Computed values

* interstitial H near the interface of nitrided SiO2 on 4H-SiC(11-20), on the a-SiO2 side, 1.5 Å from interface 2, bonds: 1 N at charge +1, 1 Si at charge -1: r2SCAN (remark: one site in one model; one charge is only metastable; the defect moves or rebonds away from this site; its depth differs with its charge; the same calculation in HSE06 missed its lab check) thermodynamic charge-state transition energy (+1/0) measured from the valence band top of 4H-SiC 2.96 eV
* an O vacancy near the interface of Al2O3 on 4H-SiC(0001), 3.4 Å into the amorphous Al2O3 from interface 1, the Si face, (0001), of 4H-SiC against Al2O3, at a site bonded to 3 Al: HSE06 (remark: one site in one model; one charge is only metastable; includes a wider rearrangement of the stack; not converged with the cell's size; a lower structure may be missing; this method missed its lab check) thermodynamic charge-state transition energy (+2/+1) measured from the valence band top of 4H-SiC 3.20 eV, thermodynamic charge-transition level ε(+2/+1) below the conduction-band minimum of 4H-SiC -0.07 eV, thermodynamic transition level ε(+2/+1) relative to the valence band maximum of amorphous Al2O3 5.12 eV, (+2/+1) charge transition level below the CBM of amorphous Al2O3 0.31 eV